Ba2Sb2S5 [Ima2]
functional: r2SCAN+rVV10
upper limit on the depth of the polar energy well: -40.6 meV atom⁻¹
energy difference ΔE (non-polar reference minus polar structure): 66.5 meV atom⁻¹

Mn(IO3)2 [P21]
functional: r2SCAN
upper limit on the depth of the polar energy well: 40.1 meV atom⁻¹
energy difference ΔE (non-polar reference minus polar structure): 40.1 meV atom⁻¹

Pb5Ti5O14 [P1]
functional: r2SCAN+U
upper limit on the depth of the polar energy well: 19.3 meV atom⁻¹
energy difference ΔE (non-polar reference minus polar structure): 19.3 meV atom⁻¹

ScInS2 [R3m]
functional: r2SCAN
upper limit on the depth of the polar energy well: -7.6 meV atom⁻¹
energy difference ΔE (non-polar reference minus polar structure): -7.6 meV atom⁻¹

BaTiS3 [Cmc21]
functional: r2SCAN
upper limit on the depth of the polar energy well: 9.9 meV atom⁻¹
energy difference ΔE (non-polar reference minus polar structure): 9.9 meV atom⁻¹

AgInSe2 [Pna21]
functional: r2SCAN+rVV10
upper limit on the depth of the polar energy well: 43.3 meV atom⁻¹
energy difference ΔE (non-polar reference minus polar structure): 43.3 meV atom⁻¹

Sr4Zr4O11 [Pm]
functional: r2SCAN
upper limit on the depth of the polar energy well: 11.2 meV atom⁻¹
energy difference ΔE (non-polar reference minus polar structure): 11.2 meV atom⁻¹

SrSn4Se6 [P1]
functional: r2SCAN+rVV10
upper limit on the depth of the polar energy well: 45.6 meV atom⁻¹
energy difference ΔE (non-polar reference minus polar structure): 45.6 meV atom⁻¹

Ag2TeO5 [Cc]
functional: r2SCAN
upper limit on the depth of the polar energy well: 29.8 meV atom⁻¹
energy difference ΔE (non-polar reference minus polar structure): 29.8 meV atom⁻¹

SrSnS2 [Cm]
functional: r2SCAN+rVV10
upper limit on the depth of the polar energy well: 20.8 meV atom⁻¹
energy difference ΔE (non-polar reference minus polar structure): 20.8 meV atom⁻¹